Simulation summary

crystal  space group  system  functional  remark  result
α-alumina  R-3c  nitrogen-hafnium pair (N_O–Hf_Al), charge -1, spin 1/2, about C1 symmetry, nucleus: Al with 6 O at 1.81 to 1.99 Å, 3.58 Å from the atom with the most spin  HSE06  -  ²⁷Al nuclear quadrupole coupling constant (NQCC) -4.33 MHz; EFG asymmetry parameter η 0.51; net spin within the atom's Voronoi cell 0.004 electrons; site-projected net spin of s character (PAW sphere) 0.002 electrons; Np↑ − Np↓ in the atom's PAW sphere 0.001 electrons; atomic d spin population ρd (PAW sphere) 0.001 electrons
wurtzite AlN  P63mc  O on N's site next to S on N's site, charge +1, spin 1/2, about C1 symmetry, nucleus: Al with 3 N at 1.88 to 1.91 Å and 1 O at 2.04 Å, 2.69 Å from the atom with the most spin  PBEsol on HSE06 geometries  this charge is never the stable one  ²⁷Al nuclear quadrupole coupling constant (NQCC) 11.4 MHz; net spin within the atom's Voronoi cell 0.154 electrons